Q: What does rev-vdW-DF2//r²SCAN+rVV10 give for the reaction Mo(CO)6 → Mo(CO)5* + CO* at a full inhibitor layer of ethanethiol (bound by EtSH → C2H5S* + ½ H2; 5.0 per nm²) on clean TiN(100) surface (1.78 nm² cell) (remark: not checked against measurements; its electronic state is in doubt)?
A: The activation barrier (from the adsorbed state) is 2.34 eV.

Q: What does transition-state theory on HSE06-D3(BJ)//r²SCAN+rVV10 give for the reaction [C2H6N]* + Ru(EtCp)2 → EtCp* + [C2H6N]Ru(EtCp) (Ru(EtCp)2 = bis(ethylcyclopentadienyl)ruthenium) at a full inhibitor layer of (dimethylamino)trimethylsilane (bound by SiMe3(NMe2) → SiC3H9* + C2H6N*; 0.8 per nm²) on HfO2 (amorphous, bare surface) (1.19 nm² cell, gas at 10 Pa) (remark: not checked against measurements; an unconfirmed saddle; one patch of a glass that a learned potential made; the separated products may be too high; with estimated vibrations)?
A: The log10 of the net rate per site in s⁻¹, ignoring competing reactions (150 °C) is -33.0, the log10 of the net rate per site in s⁻¹, ignoring competing reactions (250 °C) is -26.2 and the log10 of the net rate per site in s⁻¹, ignoring competing reactions (350 °C) is -22.1.

Q: What does transition-state theory on r²SCAN+rVV10 give for the reaction O-H* + RuCpEt(CO)2 → O-RuEt(CO)2* + CpH (RuCpEt(CO)2 = dicarbonyl(cyclopentadienyl)(ethyl)ruthenium) at a full inhibitor layer of acetic acid (bound by AcOH + OH* → C2H3O2* + H2O; 3.4 per nm²), less one molecule per cell, on amorphous SiO2 with 4.1 OH/nm² (1.45 nm² cell, gas at 10 Pa) (remark: not checked against measurements; one patch of a glass that a learned potential made; the slab has a lower form; with estimated vibrations)?
A: The Arrhenius activation energy of the reaction from the adsorbed state (250 °C) is 1.40 eV, the log10 of the prefactor of the reaction from the adsorbed state in s⁻¹ (250 °C) is 12.3, the log10 of the rate constant of the reaction from the adsorbed state in s⁻¹ (250 °C) is -1.2, the log10 of the reverse rate constant in s⁻¹ (250 °C) is 7.4, the Arrhenius activation energy of desorption of the gaseous product (250 °C) is 0.92 eV and the log10 of the prefactor of desorption of the gaseous product in s⁻¹ (250 °C) is 16.6.

Q: What does transition-state theory on optB88-vdW//r²SCAN+rVV10 give for HfCl4 adsorbed on a full inhibitor layer of benzoic acid (bound by PhCOOH → C7H5O2* + ½ H2; 2.0 per nm²) on clean W(110) (1.48 nm² cell, gas at 10 Pa) (remark: not checked against measurements; the inhibitors move aside, over an unknown barrier; with estimated vibrations)?
A: The log10 of the equilibrium fractional coverage by the intact molecule, ignoring reactions (250 °C) is -5.9.

Q: What does transition-state theory on r²SCAN+rVV10 give for the reaction [C3H4F3S]* + HfCl4 → Cl* + [C3H4F3S]HfCl3 at a full inhibitor layer of CF3C2H4SH (bound by CF3C2H4SH → C3H4SF3* + ½ H2; 5.7 per nm²), less one molecule per cell, on clean Ru(0001) (1.57 nm² cell, gas at 10 Pa) (remark: not checked against measurements; from a constrained structure, not a true saddle; the products lie above the transition state; the reference layer relaxed to a lower form; the separated products may be too high; the top may be a constrained point on the way into the layer; with estimated vibrations)?
A: The log10 of the net rate per site in s⁻¹, ignoring competing reactions (150 °C) is -2.7, the log10 of the net rate per site in s⁻¹, ignoring competing reactions (250 °C) is -2.0 and the log10 of the net rate per site in s⁻¹, ignoring competing reactions (350 °C) is -1.7.

Task: estimate the transition-state theory on optB88-vdW//r²SCAN+rVV10 result for tricarbonyl(trimethylenemethane)ruthenium adsorbed on a full inhibitor layer of 1,3-diisopropylimidazol-2-ylidene (bound by IiPr → IiPr*; 1.3 per nm²) on clean Cu(111) (1.48 nm² cell, gas at 10 Pa) (remark: not checked against measurements; with estimated vibrations).
Answer: log10 of the equilibrium fractional coverage by the intact molecule, ignoring reactions (250 °C) -8.3